Calculated properties

FrZnI3 (space group P63/mmc); PBEsol; polycrystalline shear modulus in the Voigt-Reuss-Hill approximation: 4.26 GPa; polycrystalline Young's modulus (Hill): 11.52 GPa; C11: 24.15 GPa; C12: 8.91 GPa; C13: 4.23 GPa; C33: 35.01 GPa
Mg3Ca (space group Fm-3m); PBEsol; polycrystalline shear modulus in the Voigt-Reuss-Hill approximation: 17.30 GPa; polycrystalline Young's modulus (Hill): 43.90 GPa; C11: 41.24 GPa; C12: 26.89 GPa; C44: 30.75 GPa; Poisson's ratio (Voigt–Reuss–Hill average): 0.269
As2 S2 Te1 (space group R3m); r²SCAN+rVV10; lowest optical-branch frequency at the BZ center (negative for an imaginary mode): -59.53 1/cm
Mn2 Se4 Si1 (space group Cmmm); HSE06; lowest optical-branch frequency at the BZ center (negative for an imaginary mode): 80.33 1/cm
Ni1 Pd2 Ti1 (space group P4/mmm), at 6 GPa; r²SCAN; lowest optical-branch frequency at the BZ center (negative for an imaginary mode): 138.5 1/cm
In1 Sc2 Zr1 (space group P4/mmm); HSE06; incompressibility: 76 GPa
Br6 Ca1 Mn1 (space group C2); PBEsol+DMFT; maximum PM-phase persistent d-shell moment: 3.419 μB; largest instantaneous d-shell magnetic moment: 3.620 μB
YScCu6 (space group P4/mmm); HSE06; incompressibility: 89 GPa
Co1 Te5 (space group P2/m), at 3 GPa; LDA; near-Fermi-level density of states (DOS, window half-width ≈ 0.2 eV): 0.602 states/eV per atom
Ir3 Pt1 Rh4 (space group R-3m); MACE-MPA-0 (machine-learned potential); formation energy from the elements: 0.01 eV atom⁻¹
Ag1 Ge2 Li1 Sr1 (space group I-4m2); r²SCAN (remark: without LO-TO splitting); highest optical phonon frequency at Γ: 346 1/cm
Ge1 Nb2 (space group P4/nmm); HSE06; average volume per atom: 17.0 A^3/atom
Mg2 Pd1 Zr1 (space group P4/mmm); PBEsol; ρ0λ along c: 12.41 10⁻¹⁶ Ω m²
rock-salt MgSe (space group Fm-3m), +4.5% biaxial strain in the (110) plane; PBEsol; low-frequency dielectric constant: 28.0
Mg3Cd3S4Se2 (space group P4mm); PBEsol; CBM effective mass: 0.27 m0
Ge4SnS3Se2 (space group Imm2); r²SCAN (remark: doubtful: it relaxed to a cell whose proportions differ from the given one's by over 8%; without LO-TO splitting); highest optical phonon frequency at Γ: 285 1/cm